compound & system & theory & remark & result \\
\hline
clean a-HfO₂ surface & reaction Hf(NMe2)4 → Hf(NMe2)3* + NMe2* (Hf(NMe2)4 = tetrakis(dimethylamido)hafnium) at a full inhibitor layer of butanethiol (bound by BuSH → C4H9S* + H*; 0.8 per nm²), 1.19 nm² slab cell, gas phase at 10 Pa & transition-state theory on optB88-vdW//r2SCAN+rVV10 & not checked against measurements; an unconfirmed saddle; one patch of a glass that a learned potential made; the product can fall back, so it assumes a further step that takes 1 s; with estimated vibrations & base-10 logarithm of the per-site net rate in s⁻¹ at 150 °C, assuming no competing reactions -9.0; base-10 logarithm of the per-site net rate in s⁻¹ at 250 °C, assuming no competing reactions -7.2; base-10 logarithm of the per-site net rate in s⁻¹ at 350 °C, assuming no competing reactions -5.9 \\
O-terminated TiN(111) with 1 ML O on the sites of the next N layer and H on 1/3 of the O atoms & full inhibitor layer of 3-hexyne (bound by hexyne + H* → C6H11*), in-plane cell area 1.62 nm², areal density of 3.1 molecules/nm² & rev-vdW-DF2//r2SCAN+rVV10 & r2SCAN+rVV10 missed its lab check on layers' densities and losses & mean reaction energy, ΔE_rxn, per molecule -1.36 eV \\